{"compound": "Ca3Al2Si3O12 garnet", "system": "V_Al defect, growth conditions giving the lowest defect formation energy", "method": "r2SCAN with HSE06 band edges", "remark": "further charges may be stable", "E_form at the VBM (q = -2) [eV]": 10.75, "E_form at the VBM (q = -3) [eV]": 13.77}